DFT results

| crystal | symmetry | method | remark | formation energy [eV/atom] |
|---|---|---|---|---|
| Cd2HgS3 | P63mc | hybrid DFT (HSE06) | doubtful: it includes the strain energy of another functional's geometry | -0.57 |